{"formula": "monoclinic hafnium oxide", "case": "Sn_Hf-H_i, net magnetization 0 μB (q = +1), 1 μB (q = 0)", "xc": "HISS", "remark": "one charge is never the lowest (negative U); such values missed their lab check", "Eem^vert (e⁻ capture, initial q = +1) [eV]": 0.07, "vertical photoionisation energy for electron release from charge state 0 [eV]": 2.91}